First-principles data

1. GaAs (F-43m) with Ti on 3.12% of the Ga sites (6.9×10²⁰ cm⁻³), periodic array of neutral dopants, at the undoped r2SCAN lattice, site symmetry -42m, no spin-orbit coupling: DFT (r2SCAN) (remark: not checked against measurements; another form is close in energy, and other methods may prefer it) mean energy of the majority-spin Ti d level in the conduction band relative to the VBM 1.76 eV, bottom of the Ti d level in the majority-spin channel of the conduction band, relative to the valence band maximum 1.35 eV, maximum energy of the majority-spin Ti d-like conduction-band resonance above E_VBM 2.29 eV, occupancy of the majority-spin Ti d-like state in the CB 0.0 %, Ti contribution to the Ti d level in the conduction band, majority-spin channel 53 %